| compound | symmetry | case | theory | remark | E_vac − E_F [eV] |
|---|---|---|---|---|---|
| Zr3Ni2Si4 | C2/m, monoclinic | (010) facet, 7.8 Å thick | HSE12s | - | 4.3 |
| MnFe2Ni3 | C2/m, monoclinic | (100) facet, 3.7 Å thick | r²SCAN+rVV10 | - | 4.1 |
| Ti3TaSn2 | P-3m1, trigonal | (10-10) facet, 16.1 Å thick | r²SCAN+SOC | - | 4.2 |
| ScRu4Sn6 | I-42m | (001) surface, 14.6 Å film | LDA | - | 4.7 |
| TaMoTe4 | - | Sb incorporated on the Te sublattice (Sb_Te) (site 2 of 4) in a sheet, 1 in every 24 substituted | r²SCAN | doubtful | 5.0 |
| FeTa2S6 | C2/m, monoclinic | isolated sheet, 2-layer | r²SCAN+rVV10 | doubtful | 5.5 |
| La3Pt2NiZnSn2 | Amm2, orthorhombic | (110) facet, 7.8 Å thick | r²SCAN | - | 2.7 |
| HfZrZn4 | Immm, orthorhombic | (100) facet, 6.4 Å thick | HSE | - | 4.4 |